Simulation summary

r2SCAN gives CaY<sub>5</sub> in Cm, no. 8 a formation energy of 0.04 eV per atom.
r2SCAN+rVV10 shifted to the HSE06 gap predicts that Rb2AgInCl6 double perovskite has a refractive index at long wavelengths of 1.81, an electronic permittivity of 3.29, a refractive index at 589 nm of 1.87, an onset of direct absorption at 1 per μm of 3.07 eV, a calculated onset above band gap of 0.74 eV and an onset of direct absorption at 10 per μm of 4.25 eV.